Calculated properties

Calculations on triclinic Hg(UO2)2(SeO4)3(001) surface (#2) with r2SCAN+rVV10 (remark: from the mean of two faces 0.6 eV apart) yield a semilocal IP of 8.07 eV and a CBM depth below vacuum (semi-local functional) of 5.90 eV.
Calculations on cubic KNaInAlF6(110) surface (#216) with r2SCAN+rVV10 yield a semilocal IP of 5.26 eV and a CBM depth below vacuum (semi-local functional) of 0.79 eV.